Simulation summary

Crystal & Space group & Theory & Remark & Bulk/shear modulus ratio & Longitudinal sound velocity [km/s] & vt [km/s] & Mean sound velocity vm [km/s] & θ_Debye [K] & Theoretical minimum κL [W/(m K)] \\
\hline
Ba3AgUS6 & R-3c & r2SCAN+rVV10 & - & 2.85 & 3.71 & 1.81 & 2.04 & 202 & 0.45 \\
Cu3GaCr8Se16 & R3m & r2SCAN & metallic, and in good metals electrons carry most of the heat & 2.51 & 4.63 & 2.37 & 2.65 & 289 & 0.70 \\